{"compound": "hydroxylated α-cristobalite SiO2(101) (single silanols, 4.9 OH/nm²)", "system": "band of the Si-O stretch of OH bonded to Si (mixed with the bend of OH bonded to Si; motion of the slab's own bonds; 5 modes per cell) at the reacting site before the step O-H* + InMe3 → O-InMe2* + CH4, computational cell 1.6 nm² in area", "method": "r2SCAN+rVV10", "remark": "such values missed their lab check in r2SCAN+rVV10", "harmonic vibrational frequency of the band's lowest mode [1/cm]": 891, "harmonic vibrational frequency of the band's highest mode [1/cm]": 957}
{"compound": "clean Ir(111) surface", "system": "band of the C-H stretch of CH bonded to two C and Ru (5 modes per cell) at the reacting site after the step RuCp2 → Ru(C5H5)* + C5H5*, computational cell 1.0 nm² in area", "method": "r2SCAN+rVV10", "remark": "such values missed their lab check in r2SCAN+rVV10; the product may have lower forms", "harmonic vibrational frequency of the band's lowest mode [1/cm]": 3209, "harmonic vibrational frequency of the band's highest mode [1/cm]": 3238}
{"compound": "germanium (100)-(2×1) surface with one OH group and one hydrogen atom per dimer and the groups lined up on one side of the row", "system": "band of the Ge-O stretch of OH bonded to Ge (2 modes per cell) at the reacting site after the step O-H* + MoO2Cl2 → O-MoO2Cl* + HCl, computational cell 1.3 nm² in area", "method": "r2SCAN+rVV10", "remark": "the product may have lower forms", "harmonic vibrational frequency of the band's lowest mode [1/cm]": 624, "harmonic vibrational frequency of the band's highest mode [1/cm]": 650, "ω_harm for an E-field along the surface normal [1/cm]": 639, "harmonic wavenumber ν̃ probed by an in-plane electric field [1/cm]": 633}
{"compound": "clean Mo(110) surface", "system": "band of the antisymmetric deformation of CH3 bonded to Al (2 modes per cell) at the reacting site after the step AlMe2(OiPr) → AlMe(OiPr)* + Me*, computational cell 1.1 nm² in area", "method": "r2SCAN+rVV10", "remark": "such values missed their lab check in r2SCAN+rVV10; the product may have lower forms", "harmonic vibrational frequency of the band's lowest mode [1/cm]": 1427, "harmonic vibrational frequency of the band's highest mode [1/cm]": 1437}
{"compound": "clean Al(111) surface", "system": "band of the rock of CH3 bonded to Al (2 modes per cell) at the reacting site after the step SiMe3* → SiMe2* + Me* (earlier: SiMe3(NMe2) dissociates at its bond to NMe2), computational cell 1.1 nm² in area", "method": "r2SCAN+rVV10", "remark": "such values missed their lab check in r2SCAN+rVV10; the product may have lower forms", "harmonic vibrational frequency of the band's lowest mode [1/cm]": 621, "harmonic vibrational frequency of the band's highest mode [1/cm]": 652}
{"compound": "H-terminated Si(100)-(2×1) (one H per dimer atom)", "system": "band of the C-C stretch of CH bonded to two C and Ru (mixed with the bend of CH bonded to two C and Ru; the 3rd highest in wavenumber of 3 such; 2 modes per cell) at the reacting site after the step Si-H* + Ru(EtCp)(dmpd) → Si-Ru(EtCp)* + Hdmpd (dmpd = 2,4-dimethylpentadienyl), computational cell 1.2 nm² in area", "method": "r2SCAN+rVV10", "remark": "the product may have lower forms", "harmonic vibrational frequency of the band's lowest mode [1/cm]": 1371, "harmonic vibrational frequency of the band's highest mode [1/cm]": 1385}
{"compound": "amorphous Si3N4 surface terminated with 4.3 NH2 and 4.3 NH groups per nm²", "system": "band of the symmetric N-H stretch of NH2 bonded to Si (2 modes per cell) at the reacting site before the step N-H* + SiMe3(NMe2) → N-SiMe3* + HNMe2, computational cell 1.2 nm² in area", "method": "r2SCAN+rVV10", "remark": "such values missed their lab check in r2SCAN+rVV10; one small patch, and a learned potential made the glass", "harmonic vibrational frequency of the band's lowest mode [1/cm]": 3476, "harmonic vibrational frequency of the band's highest mode [1/cm]": 3501}